Q: What does r2SCAN+rVV10 give for cesium nonachlorodithallate(III) (space group R3̄c)?
A: The energy of formation is -1.65 eV/atom.

Q: What does DFT-HSE06 give for KSc₂PS₂ (space group R3̄m)?
A: The calculated band gap is 1.10 eV.

Task: estimate the DFT-r2SCAN result for LaNi₆Si₂ (space group Cmcm).
Answer: net moment 0.00 μB/atom

Task: estimate the DFT-PBE result for Cs₄RbGdTe₄ (space group I222).
Answer: net moment 0.70 μB/atom

Task: estimate the r2SCAN+U, with Eu³⁺ and U = 5 eV result for EuHfSbO6 (space group P312) (U: 5, valence: 3).
Answer: band gap with the 4f electrons by r2SCAN+U 2.06 eV

Task: estimate the r2SCAN+rVV10 result for RbNa₃Pt₂C₄ (space group Pm).
Answer: bulk modulus 49 GPa

Q: What does r2SCAN+U give for K3FeF5 (space group C2/c)?
A: The density is 3.14 g/cm³.

Task: estimate the DFT-r2SCAN result for potassium bromosodalite (K₄Al₃Si₃O₁₂Br).
Answer: volume 17.6 Å³/atom

Q: What does r2SCAN+rVV10 give for Sn₂Ge₅Te₂I₁₀ (space group P3̄m1)?
A: The density is 5.27 g/cm³, the energy above competing phases is 28 meV/atom and the cohesive energy is 2.76 eV/atom.

Q: What does DFT-PBE give for NaNbO3 (space group R-3c)?
A: The density is 4.47 g/cm³, the energy above competing phases is 24 meV/atom and the cohesive energy is 5.98 eV/atom.
Experimentally, NaNbO3 (natroniobite) has a density of 4.4 g/cm³ (natural mineral, specific gravity).

Task: estimate the r2SCAN+U result for spinel magnesium cobaltite.
Answer: density 5.18 g/cm³ and energy above competing phases -21 meV/atom

Q: What does DFT-PBE give for Gd3Pd2N3 (space group I4/mmm)?
A: The density is 9.41 g/cm³, the energy above competing phases is 37 meV/atom, the cohesive energy is 5.44 eV/atom and the states at Fermi level is 0.13 per eV per atom.